Compound, Symmetry, Case, Functional, Remark, Result, observed
LuTlSe2, R-3m, "Cu_i^0, 28 atoms/cell", DFT-r2SCAN, -, computed largest gap near E_F 1.322 eV; computed energy separation between the highest filled and lowest empty states 0.000 eV, -
Hf2ZrCN2, P-3m1, "(10-10) surface plane, slab thickness = 5.6 Å", DFT-PBE, -, N(E) within ~0.2 eV of E_F 0.497 states/eV per atom, -
LiNbO3-type ZnGeO3, R3c, -, DFT-r2SCAN, -, unit cell dimension a 5.026 Å; lattice constant c 13.06 Å, -
Pt2SSe2Te, P3m1, -, r2SCAN+rVV10, -, N(E) within ~0.4 eV of E_F 0.258 states/eV per atom, -
Co2Pd, Immm, "(100) surface, 3.9 Å film", DFT-PBEsol, -, average distance from each atom to its closest neighbor 2.377 Å; film thickness t from the outermost nuclear positions 2.655 Å; minimum interatomic distance 2.259 Å, -
CsRbPb2Cl3IBr2, Pmm2, -, DFT-r2SCAN, doubtful: the cell and its end members may not have kept one structure, excess enthalpy over a mechanical mixture of Pmm2 Cs2Pb2Cl3IBr2 and Pmm2 Rb2Pb2Cl3IBr2 0.811 meV atom⁻¹, -
WHf3O8, C222, -, DFT-PBEsol, -, E_f -3.06 eV/atom, -
NaAgClBr, R3m, -, PET-OMat-S (machine-learned potential), -, E_f -1.15 eV/atom, -
IrPt4, I4/m, "(001) surface, 5.9 Å film", SevenNet-0 (machine-learned potential), -, γ_surf 2.16 J m-2, -
CaS, F-43m, "Se substituting for S, 1 in 16", PBE+D3(BJ), -, computed largest gap near E_F 3.412 eV; computed energy separation between the highest filled and lowest empty states 3.412 eV, "undoped CaS (NaCl type, Fm-3m): band gap 4.43 eV (single crystal, 2 K, indirect, X conduction band to Γ valence band)"
Ga2SeS, -, two-dimensional crystal, DFT-PBEsol, -, unit cell dimension a 3.670 Å; average distance from each atom to its closest neighbor 2.408 Å; thickness d from the bottommost to the topmost atom 4.729 Å; avg. distance from S to its 3 NNs 2.370 Å, -
BN, P-6m2, "two-dimensional crystal, layer number N = 1", DFT (LDA), -, cleavage energy 0.16 J m-2, -